Compound; Space group; Functional; Average nearest-neighbor distance for platinum atoms [Å]; Average nearest-neighbor distance for palladium atoms [Å]
Y2Pd2Pt4Si; C2/m; r²SCAN; 2.379; 2.394